(010) orthorhombic ordered Sn<sub>0.5</sub>Ge<sub>0.5</sub>O<sub>2</sub> surface (Cmmm), 9.8 Å film; LAK; EA 5.98 eV
rock-salt PbSe (Fm-3m), (110) surface, 4.4 Å film; PBE; EA 3.18 eV [experiment: PbSe (Fm-3m): electron affinity = 4.2 eV]
rhombohedral Bi2Se3 (R-3m), sheet, 2 layers; PBE+D3(BJ); EA 5.08 eV
aluminum arsenide (AlAs), film, in (110) orientation,, about 10 Å thick; PBE0@PBE; EA 4.05 eV
BiSb3Se4Te2 (Pm), sheet, 2 layers; HSE06@PBE; EA 4.53 eV
tetragonal lead(II) oxide, 2D form, 1 layer; RPBE; EA 1.87 eV
Sr2Ca2Bi2O (Imm2), (100) surface, 9.6 Å film; PBEsol; EA 2.70 eV
cubic Ca<sub>2</sub>OsH<sub>6</sub> (calcium osmium hydride) (Fm-3m), (111) surface, 12.4 Å film; PBEsol; EA 1.20 eV
rhombohedral yttrium oxide (Y<sub>2</sub>O<sub>3</sub>) (R-3c), (0001) surface, 15.2 Å film; HSE06@PBE; EA 0.97 eV [experiment: Y2O3 (Ia-3): electron affinity = 1.84 eV]
PbSnBr4 (C2/m), sheet, 1 layer; WC; EA 4.28 eV
tetragonal titanium orthosilicate (TiSiO<sub>4</sub>) (I4<sub>1</sub>md), (110) surface, 8.8 Å film; RPBE; EA 5.31 eV
aluminum nitride (AlN), (10-10) surface, 8.0 Å film; PBE; EA 2.96 eV [experiment: AlN (wurtzite, P63mc): electron affinity = 1.9 eV (298 K)]
(11-20) trigonal ordered Sn<sub>0.25</sub>Si<sub>0.75</sub> surface (P3m1), 4.0 Å film, hydrogen-capped; r2SCAN; EA 2.65 eV
GaPN2O (Cm), (010) surface, 13.2 Å film; PBE0@PBE; EA 3.42 eV
(100) tetragonal Ga<sub>2</sub>AlPAs<sub>2</sub> surface (I-4m2), 4.0 Å film; PBEsol; EA 3.81 eV
germanium dioxide (GeO<sub>2</sub>), film, in (001) orientation,, about 7 Å thick, with Hf for the outermost Ge; PBEsol; EA 2.41 eV
In3GaSe4, sheet; PBEsol (remark: doubtful); EA 4.40 eV
(110) 3C-silicon carbide surface, 7.7 Å film, hydrogen-capped; HSE06@PBE; EA 2.71 eV
tetragonal strontium lanthanum gallate (SrLaGaO<sub>4</sub>) (I4mm), (100) surface, 7.7 Å film; LAK; EA 1.47 eV
rhombohedral BiSbSTe<sub>2</sub> (R3m), 2D form, 2 layers; r2SCAN+D3(BJ) (remark: doubtful); EA 3.90 eV
monoclinic yttrium niobate (YNbO<sub>4</sub>) (P2/c), (001) surface, 10.5 Å film; HSE06@PBE; EA 2.87 eV
monoclinic ordered Sb<sub>2</sub>Se<sub>0.5</sub>Te<sub>2.5</sub> (C2/m), 2D form, 1 layer; rev-vdW-DF2; EA 4.54 eV
(010) orthorhombic ordered Ga<sub>0.5</sub>Al<sub>0.5</sub>P surface (Pmc2<sub>1</sub>), 13.3 Å film; revPBE+D3(BJ); EA 3.68 eV
Pd2TeSe3 (P21), (100) surface, 6.1 Å film; PBE; EA 4.31 eV
matlockite-type SrFCl (P4/nmm), (100) surface, 8.3 Å film; PBE; EA 1.52 eV
ordered InSe<sub>0.5</sub>S<sub>0.5</sub>, Se-site Sb in a sheet, under -1.2% of biaxial strain in its plane, 11.1% Sb; HSEsol (remark: doubtful); EA 5.82 eV
(11-20) trigonal NbSiC<sub>2</sub> surface (P3m1), 4.8 Å film; PBE; EA 4.30 eV
(110) chalcopyrite copper gallium diselenide surface, 8.0 Å film; HSEsol; EA 4.00 eV [experiment: CuGaSe2 (I-42d): electron affinity = 4 eV]
(111) vacancy-ordered double perovskite cesium hexachlorostannate surface (Fm-3m), 18.6 Å film; PBE; EA 4.20 eV
ordered In<sub>0.5</sub>Al<sub>0.5</sub>N, film, in (11-20) orientation,, about 8 Å thick (on the ordered crystal's own axes), with Ga for the outermost In; PBEsol; EA 4.35 eV
(10-10) wurtzite aluminum phosphide surface (P6<sub>3</sub>mc), 10.0 Å film; r2SCAN+D3(BJ); EA 3.74 eV
(001) tetragonal ordered Sn<sub>0.5</sub>Si<sub>0.5</sub>O<sub>2</sub> surface (P-42<sub>1</sub>m), 11.9 Å film; PBEsol; EA 5.14 eV